[r²SCAN] Ti₄AuSnN₂ (P6̄m2): principal component of the electric field gradient at the tin site = -30.3 ×10²¹ V/m², tin electric field gradient (EFG) asymmetry parameter = 0.00, principal component of the electric field gradient at the nitrogen site = -0.27 ×10²¹ V/m², nitrogen electric field gradient (EFG) asymmetry parameter = 0.00, N quadrupolar coupling constant C_Q (absolute value) = 0.132 MHz, highest-frequency N NQR line = 0.099 MHz
[r²SCAN] Y₂MgAl₂ (Cmmm): principal component of the electric field gradient at the aluminum site = 1.99 ×10²¹ V/m², aluminum electric field gradient (EFG) asymmetry parameter = 0.30, Al quadrupolar coupling constant C_Q (absolute value) = 7.04 MHz, highest-frequency Al NQR line = 2.08 MHz
[r²SCAN] SrLaGe3 (Cmcm): principal component of the electric field gradient at the strontium site = 2.27 ×10²¹ V/m², strontium electric field gradient (EFG) asymmetry parameter = 0.48, Sr quadrupolar coupling constant C_Q (absolute value) = 16.7 MHz, highest-frequency Sr NQR line = 2.74 MHz, principal component of the electric field gradient at the lanthanum site = -4.58 ×10²¹ V/m², lanthanum electric field gradient (EFG) asymmetry parameter = 0.20
[r2SCAN+rVV10] C₁₂H₈N₂O₇S (Cc): principal component of the electric field gradient at the sulfur site = 8.31 ×10²¹ V/m², sulfur electric field gradient (EFG) asymmetry parameter = 0.09, S quadrupolar coupling constant C_Q (absolute value) = 13.9 MHz, highest-frequency S NQR line = 6.98 MHz